Computed values

When the (010) surface of In3Al2NAs4 (R3m) (8.1 Å film) is calculated with PBEsol, the valence band maximum below the vacuum level is 5.18 eV.

We ran r2SCAN on a sheet of Ni2Ga2S4BrCl3 and found that its mean nearest-neighbour distance is 2.319 Å, its height difference Δz between the highest and lowest atoms is 5.240 Å, its lattice parameter a is 6.731 Å, its b-axis lattice constant is 9.844 Å, its mean bond length at the Br site for 2-fold coordination is 2.407 Å and its mean bond length at the Cl site for 2-fold coordination is 2.358 Å.

We ran EAM (force field) on orthorhombic NiPd2Co (Pmm2, No. 25) and found that its Hill-averaged shear modulus G_H is 50.22 GPa, its Hill-averaged Young's modulus is 137.4 GPa, its isotropic Poisson ratio (VRH) is 0.368, its longitudinal sound speed in the polycrystalline material is 4.806 km/s, its polycrystalline shear wave velocity is 2.194 km/s and its Θ_D (elastic) is 311.9 K.

When a (110)-oriented tetragonal NbTiCN surface (P4/mmm, No. 123) (8.8-Å-thick slab) is calculated with PBE, the surface formation energy is 1.32 J m-2.

When a (110)-oriented tetragonal GaZn2Ni3 surface (P4/mmm, No. 123) (7.9-Å-thick slab) is calculated with PBE, the electron work function is 4.64 eV.

When the (11-20) surface of Al2PAs (R3m) (11.8 Å film) is calculated with rev-vdW-DF2, the electron affinity (EA) is 4.57 eV.

When a (010)-oriented orthorhombic VTiO4 surface (Cmmm, No. 65) (9.9-Å-thick slab) is calculated with r2SCAN, the electron work function is 5.75 eV.

When a sheet of Sn2WCrS8 (Pmm2) (2 layers) is calculated with rev-vdW-DF2, the mean nearest-neighbour distance is 2.299 Å, the height difference Δz between the highest and lowest atoms is 17.19 Å and the average layer spacing d_avg is 8.082 Å.

When rhombohedral B12AsP (R3m, No. 160) is calculated with PBEsol, the mean atomic volume is 8.9 Å^3/atom.

When a neutral Si vacancy (next to 4 Sn) in SnGeSi (P3m1) (24-atom cell, from the pure elements) is calculated with MACE-MPA-0 (machine-learned potential), the ΔE_f is 0.89 eV.

When a (110)-oriented cubic CoMn surface (Pm-3m, No. 221) (9.9-Å-thick slab) is calculated with optB86b-vdW, the total magnetic moment per atom is 1.97 μB per atom.

We ran r2SCAN+D3(BJ)-ATM on a (11-20)-oriented hexagonal Hg surface (P6_3/mmc, No. 194) (6.5-Å-thick slab) and found that its valence band maximum below the vacuum level is 4.79 eV.

When a (010)-oriented monoclinic Zn3Be3S4Se2 surface (Cm, No. 8) (5.6-Å-thick slab) is calculated with PBE, the electron affinity (EA) is 3.88 eV.

When W3S5Se (Cm) is calculated with PBE, the hole eff. mass (directional harmonic avg.) is 0.692 m_e.

When Cl substituting for O (3-fold site) in MgPbSn2O6 (R3) (1 in 18) is calculated with PBE, the substitution energy E_sub is 2.78 eV.

When a (001) film of TiGe2 (about 11 Å thick) is calculated with PBEsol, the lattice parameter a is 4.994 Å, the b-axis lattice constant is 8.525 Å, the mean nearest-neighbour distance is 2.613 Å and the height difference Δz between the highest and lowest atoms is 8.979 Å.